Computed values

compound  system  theory  remark  oxygen-17 quadrupolar coupling C_Q [MHz]  quadrupolar asymmetry parameter η_Q
amorphous InGaZnO4 quenched at 270 K/ps  O atom (bonded to 3 In and 1 Zn; 2.63 Å from the defect) at interstitial H (charge -1; as H on metal; nearest metals In at 1.9 Å, In at 1.9 Å, Zn at 2.9 Å, Ga at 3.1 Å and Zn at 3.7 Å)  DFT (r2SCAN)  such values missed their lab check; a learned potential made the glass; usually not the lowest form at this charge  -1.88  0.48